Calculated properties

compound  symmetry  case  theory  remark  result  experimental value
TiFe  -  (110) film, about 8 Å thick, with Os for the outermost Fe  rev-vdW-DF2  -  work function 5.07 eV  -
Ba2SnPbO6  -  thin film exposing the (100) face, approximately 9 Å thick, with Se on the outermost O sites  PBEsol+D3(BJ)  -  work function 6.22 eV  -
tetragonal SrAl4  I4/mmm, #139  barium atom occupying a strontium lattice site (Ba_Sr), substitution level 1/5  PBEsol  -  density of states within about 0.4 eV of the Fermi level 0.300 states/eV per atom  -
vacancy-ordered double perovskite Cs2SnBr6  -  (111) surface plane, slab thickness = 18.7 Å  RPBE  -  calculated band gap 1.62 eV  -
trigonal Ga3Sc2AlP5N  P31m, #157  -  MACE-MPA-0 (machine-learned potential)  -  formation energy -0.52 eV per atom  -
tetragonal CuTi2S4  I41/amd, #141  iron atom occupying a copper lattice site (Fe_Cu), substitution level 1/4  PBE  -  density of states within about 0.4 eV of the Fermi level 0.590 states/eV per atom; spin polarisation near the Fermi level -30.78 %; net spin moment of the cell 1.551 μB; largest spin moment on one atom 2.737 μB  -
YBiV2O8  I-4m2  -  LDA  doubtful: it includes the strain energy of another functional's geometry  energy of mixing from BiVO4 and YVO4 in the I41/amd structure 6.223 meV/atom  -
trigonal InGaNAs  P3m1, #156  (11-20) surface plane, slab thickness = 7.5 Å  PET-OMat-S (machine-learned potential)  -  surface energy 0.43 J/m²  -
cubic Sn2FeTaO6  Fm-3m, #225  -  MACE-MPA-0 (machine-learned potential)  not the ground state  volume 13.1 Å³ per atom  -
CaZrS3  Pnma  P substituting for S (next to 2 Zr), 1 in 24  r²SCAN  doubtful: it includes the strain energy of another functional's geometry  substitution energy 2.69 eV  -
HZn2AsO5  P-1  Si substituting for As, 1 in 4  PW91  -  largest spin moment on one atom 0.174 μB  -
monoclinic Hf6CN3  Pm, #6  zirconium atom occupying a hafnium lattice site (Zr_Hf) (site 1 of 6), Zr doping level: 16.7%  RPBE  -  density of states within about 0.4 eV of the Fermi level 0.451 states/eV per atom  -
KLaHf2O6  Imm2  (100) surface, 8.8 Å film  HSEsol  doubtful: the cells may differ in a second way, such as a distortion that only some of them made, so their differences needn't come from the stated change  ionization energy 7.16 eV  -
orthorhombic Zn2SiO4  Pbam, #55  -  PBE0  -  calculated smallest direct gap 5.041 eV  Zn2SiO4 (willemite, R-3): band gap = 5.4 eV
ZrSiO4  -  thin film exposing the (001) face, approximately 8 Å thick, with S on the outermost O sites  PBE  -  electron affinity 4.69 eV  -
3R-CuInO2  -  (11-20) surface plane, slab thickness = 10.1 Å  PBE  -  surface energy 0.82 J/m²  -
HfGe2Si3N8  Pm  -  PBEsol  -  calculated band gap 2.69 eV  -
trigonal MgCd2O3  P-3m1, #164  (10-10) surface plane, slab thickness = 5.6 Å  LDA  doubtful: it includes the strain energy of another functional's geometry  surface energy 1.54 J/m²  -
PtNiSi2  Pmn21  (100) surface, 3.5 Å film  LDA  -  calculated band gap 0.00 eV  -
monoclinic HfZrS2Se2  Cm, #8  two-dimensional structure, 1-layer  LAK  -  calculated band gap 1.11 eV  -
SnSi3  Pmma  -  SevenNet-l3i5 (machine-learned potential)  -  formation energy 0.11 eV per atom  -
Bi2Sb2S3Te3  -  titanium atom occupying an antimony lattice site (Ti_Sb) (6-fold site) in a sheet, substitution level 1/4  HSE03  doubtful  electron affinity 4.78 eV  -
SnSiGe2  P3m1  (11-20) surface, 6.2 Å film, hydrogen-capped  PBE  -  calculated smallest direct gap 2.068 eV  -
orthorhombic GaAl5As6  Pmm2, #25  silicon atom occupying an arsenic lattice site (Si_As) (site 2 of 4), substitution level 1/12  PBEsol  -  calculated widest gap near the Fermi level 0.896 eV; calculated gap between filled and empty levels 0.000 eV  -